Simulation summary

HSE06 predicts that regular network O atom close to the interface of amorphous Al2O3 on amorphous InGaZn4O7 (2.1 Å into the amorphous Al2O3 from interface 2, total charge +1, reaction: O-H → H on another O, sought towards the channel's middle) (remark: one path at one site in one model; the products have a lower arrangement; not checked against measurements) has a reverse activation energy of 0.75 eV and a reaction energy ΔE_r (E_FS − E_IS) of -0.58 eV.